Computed values

Calculations on thermal ALD of NiSi2 on Si-terminated NiSi2(111) from Ni(dmap)2, then SiH2I2 (doses: 10 Pa for 2 s then 100 Pa for 10 s, with 5 s purges, dmap: 1-dimethylamino-2-propoxide) with a mean-field microkinetic model on optB88-vdW//rev-vdW-DF2 (worse than guessing on published processes) (remark: this model missed its lab check; growth from the precursor alone may be false; the model has no sink for the precursor's carbon, so any that stays limits growth; saturation is unsure, as dense layers rebuild the surface; no growth of NiSi2, with solid SiO2 favoured; that may be false, as this functional puts deposition too far uphill; not yet steady) yield a net growth per cycle (GPC) of Ni at 100 °C of 0.020 atoms/nm², a net growth per cycle (GPC) of Si at 100 °C of 0.017 atoms/nm², a net growth per cycle (GPC) of Ni at 200 °C of 0.0082 atoms/nm², a net growth per cycle (GPC) of Si at 200 °C of 0.016 atoms/nm², a net growth per cycle (GPC) of Ni at 300 °C of 0.0056 atoms/nm² and a net growth per cycle (GPC) of Si at 300 °C of 0.011 atoms/nm².